{"formula": "5-atom Al cluster supported on α-cristobalite SiO2(101) with a single-silanol density of 4.9 nm⁻²", "case": "lowest-energy geometry found, no chemical reaction with the support", "xc": "r2SCAN+rVV10", "remark": "this method missed its lab check; rests on an intact structure that is metastable against reacting with the surface", "per-atom dissociation energy of the supported cluster into isolated adatoms [eV]": 1.38, "energy per atom relative to the bulk metal [eV]": 1.64, "E_b/n relative to isolated gas-phase atoms (positive = bound) [eV]": 2.10, "energy cost of dividing into two surface-bound clusters with 3 and 2 atoms [eV]": 2.67}
{"formula": "w-GaN:Sc with Sc at 50% of cation sites", "case": "(0001) film, +3% epitaxial strain, one Ga24Sc24N48 SQS supercell", "xc": "LDA", "remark": "not checked against measurements", "k_t^2 [%]": 43.1}
{"formula": "amorphous InGaZnO4 of low density (5.24 g/cm³)", "case": "O atom (neighbours Zn at 1.81 Å (which has 3 O), Ga at 1.84 Å (4 O), In at 2.07 Å (4 O); 2.31 Å from the defect) at an O vacancy (charge +2; the missing O was bonded to 2 In and 2 Zn; nearest metals In at 2.4 Å, Zn at 2.4 Å, Zn at 2.5 Å, In at 2.7 Å and Ga at 3.4 Å)", "xc": "LAK ΔSCF on r2SCAN geometries", "remark": "not checked against measurements; a learned potential made the glass; without the cell's charged background, about 0.2 eV higher per unit of positive charge", "O 1s core-level binding energy shift relative to the O average in the defect-free film [eV]": 0.94}
{"formula": "BF3 adsorbed on fluorinated wurtzite ZnO(10-10), with 11.9 F per nm²", "case": "coverage 0.75 per nm², intact", "xc": "r2SCAN+rVV10", "remark": "the surface is metastable, as it has a lower form", "sum of the net atomic Bader charges over the adsorbate [e]": -0.04, "E_vac(after adsorption) − E_vac(before adsorption) [eV]": 0.28}
{"formula": "AlCl3 adsorbed on bare Pd(111)", "case": "coverage 0.95 per nm², intact", "xc": "vdW-DF2", "remark": "the same calculation in r2SCAN+rVV10 missed its lab check; counts from the monomer, though the vapour can be largely dimers", "adsorption energy, defined as E(adsorbate/surface) − E(surface) − E(free adsorbate) [eV]": -1.25}
{"formula": "dissociation of gas-phase BBr3(CO)⁺ into BBr2(CO)⁺ and Br", "xc": "ωB97M-V//ωB97X-D3(BJ)", "remark": "not checked against measurements", "fragmentation energy at 0 K [eV]": 0.71}
{"formula": "C2H2(ads) → CHC(ads) + H(ads) on ε-TaN(10-11) (N termination)", "xc": "optB88-vdW//rev-vdW-DF2", "remark": "the same calculation in rev-vdW-DF2 missed its lab check", "reaction barrier measured from the adsorbed reactant [eV]": 1.29, "apparent activation energy relative to the gas-phase reactant [eV]": -2.30}
{"formula": "Al3Sc", "sg": "Pm-3m", "case": "Ni solute, chemical potentials bounded by the elemental phases or spontaneous vacancy formation, competing compounds not considered", "xc": "r²SCAN", "remark": "this method missed its lab check", "activation energy for Al-vacancy-mediated diffusion at equilibrium under Al-rich conditions, referenced to the most stable site [eV]": 2.82, "activation energy for Al-vacancy-mediated diffusion at equilibrium under Sc-rich conditions, referenced to the most stable site [eV]": 2.17}
{"formula": "amorphous indium gallium zinc oxide with an atomic ratio of In:Ga:Zn = 3:1:1", "case": "O atom (neighbours In at 2.09 Å (which has 5 O), In at 2.12 Å (5 O), In at 2.12 Å (5 O); 2.35 Å from the defect) at an O vacancy (charge 0; the missing O was bonded to 3 In and 1 Ga; nearest metals In at 1.7 Å, Ga at 1.7 Å, In at 2.6 Å, In at 2.8 Å and In at 3.5 Å), convolved with a 1 eV broadening function, energies calibrated on the observed peak of ZnO", "xc": "LAK with a full core hole on r2SCAN geometries", "remark": "not checked against measurements; a learned potential made the glass", "oxygen K-edge photoabsorption cross section at peak 1 of 4 [Mb]": 1.02, "O K-edge XAS intensity at the top of peak 2 of 4 (as a cross section) [Mb]": 0.57, "maximum cross-section of the 3rd of 4 peaks in the O K-edge absorption spectrum [Mb]": 0.53, "σ_peak (O K-edge, peak 4 of 4) [Mb]": 0.51}
{"formula": "sinoite (Si2ON2)", "case": "Sb_Si center, under the most favourable growth conditions for the dopant, Δμ_Sb = 0 eV and Δμ_Si = -1.69 eV relative to the elemental phases", "xc": "r2SCAN with HSE06 band edges", "remark": "not converged with the cell's size; an unsure finite-size correction; not checked against measurements", "formation energy E_f of the defect with charge -3 for a Fermi level at the top of the valence band [eV]": 19.95, "formation energy E_f of the defect with charge -4 for a Fermi level at the top of the valence band [eV]": 26.34, "formation energy E_f of the defect with charge -5 for a Fermi level at the top of the valence band [eV]": 32.97}
{"formula": "Zn diffusion in bulk fcc Al", "xc": "r²SCAN", "remark": "this method missed its lab check", "migration energy of the substitutional zinc–aluminum vacancy complex [eV]": 0.71}
{"formula": "clean Ru(0001)", "case": "reaction [C6H15O3Si]* + Ru(PhEt)(Et-chd) → [C6H15O3Si]Ru(PhEt)* + Et-chd (Ru(PhEt)(Et-chd) = (1-ethyl-1,4-cyclohexadiene)(ethylbenzene)ruthenium) at a full inhibitor layer of trimethoxy(propyl)silane (bound by Si(nPr)(OMe)3 → SiC6H15O3* + ½ H2; 1.9 per nm²), 1.57 nm² of surface per supercell", "xc": "rev-vdW-DF2//r2SCAN+rVV10", "remark": "not checked against measurements; a spectator ligand has slipped on or left its metal", "ΔE_r for non-interacting reactants going to non-interacting products [eV]": 2.15}
{"formula": "phenol adsorbed on amorphous Al2O3 with 7.2 OH per nm²", "case": "molecular adsorption, coverage 0.90 nm⁻²", "xc": "ωB97M-V//r2SCAN+rVV10", "remark": "not checked against measurements; one small patch, and a learned potential made the glass; the surface is metastable, as it has a lower form", "adsorption energy, defined as E(adsorbate/surface) − E(surface) − E(free adsorbate) [eV]": -1.20}
{"formula": "bare Ir(111)", "case": "surface Ir atom (bonded to 9 Ir, and to N of the adsorbate; 0.1 Å above the adsorbate-free surface's top heavy atom; one of 2 alike) beside intact adsorbed NH2, coverage 0.98 per nm²", "xc": "RPBE ΔSCF on r2SCAN+rVV10 geometries", "Ir 4f7/2 core-level binding energy (CLBE, Fermi-level reference, aligned to one measured peak) [eV]": 60.64, "iridium 4f7/2 core-electron binding energy shift (ΔCEBE) from the same level in the substrate [eV]": -0.17}
{"formula": "the gas-phase dissociation CoCl2(PH3)⁺ → CoCl(PH3)⁺ + Cl", "xc": "ωB97M-V//ωB97X-D3(BJ)", "remark": "not checked against measurements; a ground state's spin is unsure", "fragmentation energy at 0 K [eV]": 1.77}
{"formula": "amorphous Si3N4 with 4.3 NH2 and 4.3 NH per nm²", "case": "reaction RuO4 → RuO4* (in which the surface's Si-N bond parts) at a full inhibitor layer of butyltrihydroxysilane (bound by Si(nBu)(OH)3 + NH2* → SiC4H11O3* + NH3; 3.4 per nm²), less one molecule per cell,, 1.16 nm² cell, gas at 10 Pa", "xc": "transition-state theory on optB88-vdW//r2SCAN+rVV10", "remark": "not checked against measurements; a structure isn't fully relaxed; from a constrained structure, not a true saddle; its edge-sharing tetrahedra may be unusually reactive; one patch of a glass that a learned potential made; other bonds change too; the reference layer relaxed to a lower form; the slab has a lower form; with estimated vibrations", "log10[k(250 °C)/s⁻¹] for the adsorbed precursor state reacting": -32.0}
{"formula": "the gas-phase dissociative electron attachment e⁻ + ZrCl3(StBu) → ZrCl2(StBu)⁻ (rearranged) + Cl", "xc": "r2SCAN-D4//ωB97X-D3(BJ)", "remark": "not checked against measurements; a ground state's spin is unsure", "thermochemical threshold E_th(0 K) [eV]": 3.61}
{"formula": "gaseous SnF(NH2)3", "case": "name: triamidofluorotin", "xc": "CCSD(T)//ωB97X-D3(BJ)", "remark": "not checked against measurements", "vertical ionization potential [eV]": 10.23, "first adiabatic ionization energy [eV]": 9.04, "EA_adiab [eV]": 0.48, "VDE of the anion [eV]": 2.01}
{"formula": "wurtzite GaN", "sg": "P63mc", "case": "Mg_Ga center, charge 0, spin 1/2, about C1 symmetry, nucleus: Ga with 4 N at 1.94 to 1.95 Å, 4.85 Å from the atom with the most spin", "xc": "DD-PBE0 on HSE06 geometries", "remark": "may not be the lowest state of this charge; the cell is far too small for this state; the isotropic part lacks core polarization", "⁶⁹Ga isotropic hyperfine coupling [MHz]": -22.9, "⁶⁹Ga anisotropic hyperfine parameter b (A∥ = a + 2b) [MHz]": 0.88}
{"formula": "Al(C2H5)F2 adsorbate on RuAl(100), Al-terminated", "xc": "RPBE//rev-vdW-DF2", "remark": "the same calculation in rev-vdW-DF2 missed its lab check", "energy of adsorption (negative = exothermic) [eV]": -1.71, "formation energy (reference phases: Al(s), CH4(g), HF(g), H2(g)) [eV]": -2.65}
{"formula": "zinc-blende GaAs", "sg": "F-43m", "case": "Ru on Ga's site, net spin 1 μB at charge 0 and 2 μB at charge -1", "xc": "DD-r2SCAN", "remark": "the spin is unsure; such values missed their lab check", "photon energy of vertical emission on electron capture at charge 0, if radiative [eV]": 0.11, "Franck-Condon photoionization energy for electron release from charge -1 [eV]": 0.42, "vertical luminescence energy for valence-band hole capture, initial defect charge -1 [eV]": 0.93, "vertical excitation energy from the VBM to the defect level, initial charge state 0 [eV]": 1.24}
{"formula": "amorphous carbon-doped silicon oxide (SiCOH) with a methyl/Si molar ratio of unity (represented by Si22C22O33H66)", "case": "reaction Si-O + HF → Si-F + H-O of one molecule with one Si-O bond, scission of one 1.64 Å bond chosen for its low-lying transition state, with 2 O and 2 C around the attacked silicon and 2 Si subtending 137° at the leaving oxygen", "xc": "r2SCAN+rVV10", "remark": "the glass is a bond-switching model; the highest of 2 saddles", "transition-state ΔZPE with respect to the free molecule and the bare glass [eV]": 0.03}
{"formula": "solid Cu(hfac)2", "case": "molecular crystal, SG P-1, 1 f.u./primitive cell", "xc": "r2SCAN+rVV10//rev-vdW-DF2", "remark": "the same calculation in rev-vdW-DF2 missed its lab check on differences between like compounds", "ΔE_sub (static, no vibrations) [kJ/mol]": 144.7, "enthalpy change on sublimation at 298 K [kJ/mol]": 138.9}
{"formula": "amorphous GaZnO_x (Ga/Zn = 1/1)", "case": "Zn atom (bonded to 4 O at 1.92 to 2.02 Å), defect-free, melt-quenched sample 2", "xc": "r²SCAN", "remark": "such values missed their lab check; a learned potential made the glass", "⁶⁷Zn NMR quadrupolar coupling parameter C_Q [MHz]": -12.2, "EFG tensor asymmetry": 0.67}
{"formula": "added W atom in a-Pd78Cu6Si16", "case": "seeded in the largest open-volume sites and relaxed, site-averaged", "xc": "r²SCAN", "remark": "a learned potential made the glass", "net atomic charge of W at its resting site from Bader analysis [e]": 1.17, "Bader volume of W at its equilibrium site [Å³]": 13.4, "W magnetic moment at the energy minimum [Bohr magnetons]": 0.0, "minimum interatomic distance to W at its resting site [Å]": 2.46}
{"formula": "gas-phase dissociation NEt⁺ (rearranged) → H2CN⁺ (rearranged) + CH3", "case": "parent molecule: ethylnitrene", "xc": "ωB97M-V//ωB97X-D3(BJ)", "remark": "not checked against measurements", "fragmentation energy at 0 K [eV]": 1.48}
{"formula": "HF2⁻-induced splitting of the Si–N bond of the water-solvated silicon nitride cluster Si(NH2)2F-NHSiH3", "case": "1 M etchant plus 4 more explicit water molecules, associative channel, second alternative to the lowest channel identified", "xc": "LC-ωPBE-D3(BJ)/SMD//B3LYP-D4", "remark": "this method missed its lab check; ωB97M-V's Si-N barriers are far below those from measured etch rates", "ΔG‡(25 °C, largest rise from reactants or any earlier minimum) [kJ/mol]": 52.2}
{"formula": "the reaction CH2NH2* → CH2* + NH2* on W(110)", "xc": "r2SCAN+rVV10//rev-vdW-DF2", "remark": "not checked against measurements", "reaction energy with each species adsorbed separately [eV]": -1.18}
{"formula": "gaseous GaCl3(PH3)", "case": "name: trichloro(phosphine)gallium", "xc": "ωB97M-V without VV10//ωB97X-D3(BJ)", "remark": "not checked against measurements", "α_iso (static, electronic) [Å³]": 14.6}
{"formula": "hexagonal BN", "case": "Va_B center, at the measured lattice, charge -2, spin 1/2, about Cs symmetry, nucleus: B with 3 N at 1.40 to 1.49 Å, 1.4 Å from the atom with the most spin, mean of 2 alike", "xc": "HSE06", "remark": "in a test radical the isotropic part was over 25% off the all-electron value", "a_iso(¹¹B) [MHz]": 9.77, "dipolar hyperfine coupling T of ¹¹B (A∥ = a_iso + 2T) [MHz]": 5.07}
{"formula": "gaseous SnMe2Br2⁺", "case": "doublet, cation of: dibromodimethyltin", "xc": "ωB97X-D3(BJ)", "distance from the tin centre to a ligand carbon atom [Å]": 2.096, "distance from the tin centre to a ligand bromine atom [Å]": 2.540, "angle between two Sn–Br bonds [deg]": 69, "θ(Br–Sn–C) [deg]": 109, "angle between two Sn–C bonds [deg]": 134}
{"formula": "the reaction Al(N(CH3)3)* → Al* + N(CH3)3* on Rh(111) precovered with 9.9 AlCl per nm²", "case": "1.01 nm² cell", "xc": "optB88-vdW//rev-vdW-DF2", "remark": "the same calculation in rev-vdW-DF2 missed its lab check on clean surfaces' barriers; the layer rearranges into a higher form than its reference, and a lower one may exist; the saddle has no imaginary mode on a rigid slab; the surface itself rearranges", "reverse E_a relative to isolated adsorbed products [eV]": 0.88}